Simulation summary

amorphous InGaZnO4, H atom (of a hydroxyl; nearest O at 0.992 and 1.67 Å; its O has Ga at 1.88 Å (which has 4 O), In at 2.23 Å (6 O)) at interstitial H (charge +1; as a hydroxyl; nearest metals Ga at 2.5 Å, Ga at 2.5 Å, In at 2.8 Å, In at 2.8 Å and Ga at 3.2 Å) by r2SCAN (remark: such values missed their lab check, which had only other elements; a learned potential made the glass; includes a lasting rearrangement of the glass) => C_Q (e²qQ/h) of ²H 0.208 MHz, quadrupolar asymmetry parameter ηQ 0.09